Relaxed structures from a DFT study of As on Si's site at the Si core of the Lomer edge dislocation in SiC (F-43m)

They can include metastable forms and reference structures, such as a clean host or a free molecule. Learned potentials proposed many of the starting structures, and made any amorphous part.

The defect in the dipole's cell (AsC280Si279, charge -1), relaxed in r2SCAN:
560
Lattice="15.3561 -15.482 -1.5404 15.3562 15.482 1.5401 0 0 12.3218" pbc="T T T"
Si 15.302 -13.824 -0.002
C 13.909 -12.651 -0.001
C 16.958 -12.728 -0.001
Si 15.746 -9.395 0
Si 18.828 -9.445 -0.001
Si 12.736 -9.316 -0.001
Si 9.728 -9.204 -0.001
C 20.438 -8.366 -0.004
C 14.275 -8.261 -0.001
C 17.314 -8.307 -0.001
C 8.188 -8.19 -0.001
C 11.269 -8.203 -0.001
Si 6.649 -5.155 -0.001
Si 9.727 -5.153 -0.002
Si 12.736 -5.063 -0.002
Si 15.736 -4.987 -0.001
Si 18.826 -4.954 -0.001
Si 21.967 -4.888 -0.001
Si 25.117 -4.885 -0.001
C 8.187 -4.168 -0.002
C 5.174 -4.057 0
C 11.196 -4.048 -0.003
C 14.168 -3.904 -0.001
C 17.221 -3.862 -0.001
C 20.343 -3.795 -0.001
C 26.742 -3.792 -0.001
C 23.542 -3.697 -0.001
Si 7.019 -1.044 0.002
Si 9.336 -1.006 -0.01
Si 4.115 -0.713 0.015
Si 12.214 -0.669 -0.001
Si 1.096 -0.592 0
Si 15.264 -0.582 -0.001
Si 18.363 -0.519 -0.001
Si 28.716 -0.519 -0.001
Si 21.552 -0.369 -0.001
Si 25.528 -0.368 -0.001
C 5.779 0.296 0.053
C 15.059 -14.908 1.54
Si 14.071 -11.563 1.539
Si 17.119 -11.633 1.539
C 18.758 -10.566 1.539
C 15.661 -10.489 1.54
C 12.675 -10.372 1.539
Si 8.189 -7.177 1.539
Si 11.273 -7.181 1.539
Si 14.287 -7.191 1.539
Si 17.327 -7.193 1.54
Si 20.439 -7.21 1.538
Si 23.544 -7.211 1.539
C 6.642 -6.17 1.539
C 9.735 -6.169 1.539
C 12.777 -6.112 1.539
C 15.79 -6.082 1.54
C 18.871 -6.081 1.539
C 21.99 -6.043 1.539
Si 8.189 -3.165 1.538
Si 5.241 -3.018 1.542
Si 11.124 -3.002 1.536
Si 14.047 -2.817 1.539
Si 17.103 -2.758 1.54
Si 20.258 -2.668 1.54
Si 26.823 -2.668 1.54
Si 23.538 -2.539 1.54
C 6.764 -2.049 1.543
C 9.6 -2.03 1.53
C 12.453 -1.753 1.538
C 15.474 -1.671 1.539
C 18.568 -1.614 1.54
C 28.517 -1.614 1.54
C 21.775 -1.483 1.54
C 25.309 -1.482 1.539
Si 6.207 1.421 1.541
Si 10.162 1.44 1.534
Si 3.028 1.587 1.537
Si 13.342 1.6 1.537
Si 16.425 1.663 1.539
Si 19.44 1.758 1.539
Si 27.642 1.758 1.539
Si 22.253 2.085 1.54
Si 24.83 2.085 1.539
C 8.21 2.406 1.523
C 4.767 2.648 1.536
C 11.614 2.662 1.537
C 14.775 2.761 1.538
C 17.822 2.832 1.539
C 20.703 3.05 1.54
C 26.383 3.05 1.539
C 23.543 3.323 1.539
Si 6.632 5.928 1.532
Si 9.778 5.963 1.548
Si 12.914 6.047 1.542
Si 15.989 6.089 1.54
Si 18.996 6.166 1.54
Si 22.003 6.278 1.54
C 8.194 7.105 1.539
C 11.314 7.144 1.547
C 14.425 7.184 1.541
C 17.459 7.222 1.54
C 20.463 7.28 1.54
Si 18.992 10.411 1.54
Si 12.905 10.533 1.541
Si 15.991 10.49 1.54
C 14.509 11.62 1.54
C 17.556 11.57 1.541
C 3.901 -1.78 1.552
Si 15.308 -13.822 3.08
C 13.913 -12.651 3.08
C 16.964 -12.727 3.08
Si 15.747 -9.396 3.08
Si 18.829 -9.447 3.08
Si 12.737 -9.316 3.079
Si 9.729 -9.204 3.079
C 20.434 -8.362 3.08
C 14.276 -8.261 3.079
C 17.314 -8.307 3.08
C 8.188 -8.19 3.079
C 11.27 -8.203 3.079
Si 6.651 -5.156 3.079
Si 9.728 -5.153 3.079
Si 12.736 -5.063 3.078
Si 15.737 -4.988 3.08
Si 18.826 -4.955 3.08
Si 21.966 -4.888 3.08
Si 25.116 -4.885 3.08
C 8.189 -4.168 3.078
C 5.176 -4.059 3.081
C 11.196 -4.048 3.077
C 14.169 -3.904 3.079
C 17.221 -3.863 3.08
C 20.343 -3.795 3.08
C 26.743 -3.792 3.08
C 23.541 -3.697 3.08
Si 7.037 -1.037 3.081
Si 9.339 -1.027 3.078
Si 4.164 -0.686 3.081
Si 12.207 -0.672 3.079
Si 1.114 -0.588 3.079
Si 15.259 -0.583 3.079
Si 18.361 -0.519 3.08
Si 28.724 -0.518 3.079
Si 21.551 -0.369 3.08
Si 25.531 -0.368 3.079
C 5.886 0.371 3.083
C 10.487 0.382 3.078
C 2.789 0.51 3.08
C 13.586 0.518 3.079
C 16.672 0.577 3.079
C 19.764 0.674 3.079
C 27.322 0.674 3.08
C 22.724 1.068 3.08
C 24.361 1.069 3.08
Si 8.194 3.574 3.074
Si 4.906 3.758 3.079
Si 11.477 3.766 3.078
Si 14.614 3.853 3.079
Si 17.66 3.919 3.079
Si 20.609 4.101 3.08
Si 26.476 4.102 3.079
Si 23.543 4.288 3.08
C 6.598 4.773 3.077
C 9.786 4.784 3.078
C 12.978 4.926 3.079
C 16.072 4.997 3.079
C 19.056 5.111 3.08
C 22.014 5.272 3.08
C 25.073 5.272 3.079
Si 11.301 8.285 3.083
Si 14.406 8.292 3.081
Si 17.444 8.288 3.08
Si 20.46 8.299 3.08
C 9.742 9.444 3.08
C 12.865 9.412 3.082
C 15.942 9.401 3.081
C 18.953 9.366 3.08
Si 17.671 12.648 3.086
Si 14.623 12.721 3.081
C 16.251 13.805 3.081
C 15.059 -14.908 4.62
Si 14.071 -11.563 4.62
Si 17.119 -11.633 4.62
C 18.758 -10.566 4.621
C 15.661 -10.489 4.62
C 12.675 -10.371 4.62
Si 8.19 -7.178 4.62
Si 11.273 -7.18 4.619
Si 14.287 -7.19 4.62
Si 17.327 -7.193 4.62
Si 20.439 -7.21 4.622
Si 23.544 -7.211 4.62
C 6.643 -6.171 4.62
C 9.735 -6.169 4.619
C 12.777 -6.111 4.619
C 15.79 -6.082 4.62
C 18.871 -6.082 4.621
C 21.99 -6.043 4.62
Si 8.19 -3.167 4.62
Si 5.248 -3.016 4.62
Si 11.127 -3.006 4.619
Si 14.047 -2.817 4.62
Si 17.102 -2.758 4.62
Si 20.258 -2.668 4.62
Si 26.825 -2.668 4.619
Si 23.539 -2.539 4.62
C 6.769 -2.046 4.62
C 9.604 -2.039 4.619
C 3.922 -1.764 4.62
C 12.452 -1.754 4.619
C 15.473 -1.67 4.619
C 18.567 -1.614 4.62
C 28.522 -1.613 4.62
C 21.775 -1.483 4.62
C 25.311 -1.481 4.62
Si 6.231 1.433 4.62
Si 10.152 1.439 4.619
Si 3.042 1.594 4.62
Si 13.335 1.601 4.619
Si 16.422 1.663 4.62
Si 19.439 1.759 4.62
Si 27.645 1.758 4.62
Si 22.253 2.085 4.62
Si 24.831 2.085 4.62
C 8.192 2.407 4.62
C 4.775 2.651 4.62
C 11.604 2.659 4.619
C 14.769 2.761 4.619
C 17.819 2.832 4.619
C 20.702 3.05 4.62
C 26.384 3.05 4.62
C 23.543 3.323 4.62
Si 6.626 5.937 4.62
Si 9.757 5.942 4.619
Si 12.906 6.041 4.619
Si 15.985 6.087 4.619
Si 18.995 6.165 4.62
Si 22.003 6.278 4.62
C 8.189 7.104 4.62
C 11.302 7.131 4.619
C 14.419 7.18 4.619
C 17.456 7.22 4.619
C 20.463 7.279 4.62
Si 18.993 10.41 4.621
Si 12.907 10.535 4.62
Si 15.993 10.49 4.622
C 14.511 11.622 4.621
C 17.558 11.569 4.624
Si 15.302 -13.824 6.161
C 13.909 -12.651 6.16
C 16.958 -12.728 6.161
Si 15.746 -9.395 6.16
Si 18.828 -9.445 6.161
Si 12.736 -9.315 6.16
Si 9.729 -9.204 6.16
C 20.438 -8.366 6.164
C 14.275 -8.261 6.16
C 17.314 -8.307 6.16
C 8.189 -8.19 6.16
C 11.269 -8.202 6.16
Si 6.651 -5.156 6.16
Si 9.728 -5.153 6.16
Si 12.736 -5.063 6.161
Si 15.737 -4.988 6.16
Si 18.826 -4.954 6.161
Si 21.967 -4.888 6.16
Si 25.117 -4.885 6.159
C 8.189 -4.169 6.161
C 5.176 -4.059 6.158
C 11.196 -4.048 6.162
C 14.169 -3.904 6.16
C 17.221 -3.862 6.16
C 20.343 -3.795 6.16
C 26.743 -3.792 6.159
C 23.542 -3.697 6.16
Si 7.037 -1.037 6.159
Si 9.339 -1.027 6.161
Si 4.164 -0.686 6.159
Si 12.207 -0.672 6.16
Si 1.114 -0.588 6.16
Si 15.259 -0.583 6.16
Si 18.361 -0.519 6.16
Si 28.724 -0.518 6.16
Si 21.552 -0.369 6.16
Si 25.531 -0.368 6.16
C 5.886 0.371 6.157
C 10.487 0.382 6.16
C 2.789 0.51 6.16
C 13.586 0.518 6.159
C 16.672 0.577 6.159
C 19.764 0.674 6.16
C 27.322 0.674 6.16
C 22.724 1.068 6.16
C 24.361 1.069 6.16
Si 8.194 3.574 6.165
Si 4.906 3.758 6.161
Si 11.477 3.766 6.159
Si 14.614 3.853 6.159
Si 17.66 3.919 6.16
Si 20.61 4.101 6.16
Si 26.477 4.102 6.16
Si 23.543 4.288 6.16
C 6.598 4.773 6.163
C 9.786 4.784 6.16
C 12.978 4.926 6.159
C 16.072 4.997 6.159
C 19.056 5.111 6.16
C 22.014 5.272 6.16
C 25.073 5.272 6.16
Si 11.301 8.285 6.156
Si 14.406 8.291 6.158
Si 17.444 8.287 6.159
Si 20.461 8.299 6.16
C 9.742 9.444 6.159
C 12.866 9.411 6.157
C 15.941 9.398 6.159
C 18.954 9.365 6.159
Si 14.628 12.722 6.16
Si 17.682 12.656 6.16
C 16.26 13.809 6.16
C 15.043 -14.911 7.7
Si 14.066 -11.563 7.701
Si 17.108 -11.636 7.702
C 18.752 -10.564 7.701
C 15.657 -10.487 7.7
C 12.673 -10.371 7.7
Si 8.189 -7.177 7.7
Si 11.273 -7.181 7.7
Si 14.287 -7.191 7.7
Si 17.327 -7.192 7.701
Si 20.44 -7.209 7.702
Si 23.548 -7.211 7.7
C 6.642 -6.17 7.7
C 9.735 -6.169 7.701
C 12.777 -6.112 7.701
C 15.79 -6.082 7.7
C 18.871 -6.081 7.701
C 21.991 -6.043 7.701
Si 8.189 -3.165 7.701
Si 5.241 -3.019 7.698
Si 11.124 -3.002 7.703
Si 14.047 -2.817 7.7
Si 17.103 -2.758 7.7
Si 20.259 -2.668 7.701
Si 26.823 -2.669 7.699
Si 23.539 -2.539 7.7
C 6.764 -2.049 7.696
C 9.599 -2.03 7.708
C 3.901 -1.781 7.688
C 12.453 -1.754 7.7
C 15.474 -1.671 7.7
C 18.568 -1.614 7.7
C 28.517 -1.614 7.699
C 21.776 -1.483 7.7
C 25.309 -1.482 7.7
Si 6.207 1.421 7.698
Si 10.162 1.44 7.705
Si 3.027 1.587 7.703
Si 13.342 1.6 7.701
Si 16.425 1.663 7.7
Si 19.44 1.758 7.7
Si 27.642 1.758 7.7
Si 22.253 2.085 7.7
Si 24.83 2.085 7.7
C 8.21 2.406 7.716
C 4.767 2.648 7.704
C 11.614 2.662 7.7
C 14.775 2.761 7.699
C 17.822 2.832 7.7
C 20.703 3.05 7.7
C 26.383 3.05 7.7
C 23.543 3.323 7.7
Si 6.632 5.928 7.707
Si 9.778 5.963 7.691
Si 12.914 6.047 7.696
Si 15.989 6.088 7.699
Si 18.997 6.165 7.7
Si 22.004 6.278 7.7
C 8.194 7.105 7.701
C 11.314 7.144 7.692
C 14.425 7.183 7.698
C 17.459 7.221 7.699
C 20.464 7.279 7.7
Si 18.993 10.41 7.699
Si 12.907 10.533 7.698
Si 15.993 10.489 7.697
C 14.511 11.621 7.699
C 17.558 11.568 7.696
Si 15.282 -13.824 9.24
C 13.895 -12.651 9.24
C 16.918 -12.73 9.241
Si 15.745 -9.395 9.241
Si 18.829 -9.444 9.241
Si 12.736 -9.315 9.24
Si 9.728 -9.204 9.241
C 20.438 -8.364 9.241
C 14.275 -8.261 9.24
C 17.314 -8.307 9.241
C 8.188 -8.189 9.241
C 11.269 -8.202 9.24
Si 6.649 -5.155 9.241
Si 9.727 -5.153 9.241
Si 12.736 -5.063 9.241
Si 15.736 -4.987 9.241
Si 18.826 -4.954 9.241
Si 21.967 -4.888 9.241
Si 25.118 -4.885 9.24
C 8.187 -4.168 9.241
C 5.174 -4.057 9.24
C 11.196 -4.048 9.242
C 14.168 -3.904 9.24
C 17.221 -3.862 9.24
C 20.343 -3.795 9.241
C 26.743 -3.792 9.24
C 23.542 -3.697 9.24
Si 7.019 -1.044 9.237
Si 9.336 -1.006 9.248
Si 4.115 -0.713 9.225
Si 12.214 -0.669 9.24
Si 1.095 -0.592 9.24
Si 15.264 -0.582 9.24
Si 18.363 -0.519 9.24
Si 28.716 -0.52 9.24
Si 21.552 -0.369 9.241
Si 25.528 -0.368 9.24
C 5.779 0.295 9.187
C 10.509 0.387 9.245
C 2.753 0.498 9.239
C 13.599 0.517 9.24
C 16.678 0.576 9.24
C 19.767 0.673 9.24
C 27.315 0.673 9.24
C 22.723 1.069 9.241
C 24.359 1.068 9.24
Si 8.289 3.606 9.235
Si 4.891 3.753 9.241
Si 11.511 3.775 9.239
Si 14.629 3.854 9.24
Si 17.666 3.919 9.24
Si 20.612 4.101 9.241
Si 26.475 4.102 9.24
Si 23.543 4.288 9.241
C 9.834 4.827 9.22
C 13 4.936 9.236
C 16.081 4.999 9.239
C 19.06 5.112 9.24
C 22.015 5.273 9.24
C 25.072 5.273 9.24
Si 11.303 8.285 9.237
Si 14.408 8.292 9.239
Si 17.445 8.288 9.24
Si 20.461 8.3 9.24
C 9.745 9.444 9.24
C 12.867 9.411 9.239
C 15.943 9.401 9.239
C 18.954 9.366 9.24
Si 17.671 12.648 9.234
Si 14.623 12.72 9.239
C 16.251 13.805 9.238
C 6.616 4.751 9.257
C 15.043 -14.911 10.781
Si 14.066 -11.563 10.78
Si 17.109 -11.636 10.779
C 18.752 -10.564 10.78
C 15.657 -10.487 10.781
C 12.673 -10.371 10.781
Si 8.188 -7.177 10.781
Si 11.273 -7.181 10.781
Si 14.287 -7.191 10.781
Si 17.327 -7.192 10.781
Si 20.44 -7.209 10.78
Si 23.548 -7.211 10.78
C 6.641 -6.17 10.781
C 9.734 -6.169 10.781
C 12.777 -6.112 10.781
C 15.79 -6.082 10.781
C 18.871 -6.081 10.781
C 21.991 -6.043 10.781
Si 8.186 -3.164 10.781
Si 5.238 -3.017 10.781
Si 11.123 -3 10.78
Si 14.047 -2.816 10.781
Si 17.103 -2.758 10.781
Si 20.259 -2.668 10.781
Si 26.822 -2.669 10.78
Si 23.539 -2.539 10.781
C 6.76 -2.046 10.781
C 9.596 -2.03 10.78
C 3.9 -1.776 10.781
C 12.453 -1.753 10.78
C 15.475 -1.671 10.78
C 18.568 -1.614 10.781
C 28.514 -1.615 10.78
C 21.776 -1.483 10.781
C 25.308 -1.482 10.781
As 6.133 1.396 10.781
Si 10.259 1.487 10.78
Si 2.972 1.581 10.781
Si 13.376 1.609 10.78
Si 16.437 1.664 10.78
Si 19.445 1.759 10.781
Si 27.635 1.758 10.781
Si 22.254 2.085 10.781
Si 24.828 2.085 10.781
C 4.619 2.643 10.781
C 8.689 2.613 10.781
C 11.708 2.67 10.779
C 14.805 2.762 10.78
C 17.832 2.833 10.78
C 20.705 3.051 10.781
C 26.379 3.051 10.78
C 23.542 3.324 10.781
Si 6.635 5.931 10.781
Si 9.781 5.961 10.78
Si 12.919 6.047 10.78
Si 15.991 6.089 10.78
Si 18.998 6.166 10.781
Si 22.004 6.278 10.781
C 8.197 7.106 10.781
C 11.317 7.142 10.78
C 14.428 7.185 10.78
C 17.46 7.223 10.78
C 20.464 7.28 10.781
Si 18.992 10.411 10.78
Si 12.906 10.533 10.78
Si 15.992 10.49 10.78
C 14.509 11.62 10.78
C 17.556 11.57 10.779
C 10.509 0.387 12.315
C 2.753 0.498 12.323
C 13.599 0.517 12.319
C 16.678 0.576 12.32
C 19.767 0.673 12.321
C 27.315 0.673 12.321
C 22.723 1.069 12.321
C 24.359 1.069 12.321
Si 8.289 3.605 12.326
Si 4.891 3.753 12.321
Si 11.511 3.775 12.321
Si 14.629 3.855 12.32
Si 17.666 3.919 12.32
Si 20.612 4.101 12.321
Si 26.475 4.102 12.321
Si 23.543 4.288 12.321
C 6.616 4.751 12.305
C 9.834 4.827 12.34
C 13 4.936 12.323
C 16.081 5 12.321
C 19.06 5.112 12.321
C 22.015 5.273 12.321
C 25.072 5.273 12.321
Si 11.303 8.285 12.323
Si 14.408 8.292 12.321
Si 17.445 8.289 12.321
Si 20.46 8.3 12.321
C 9.744 9.444 12.321
C 12.867 9.411 12.321
C 15.943 9.401 12.321
C 18.954 9.367 12.321
Si 17.669 12.649 12.321
Si 14.62 12.719 12.321
C 16.246 13.803 12.321
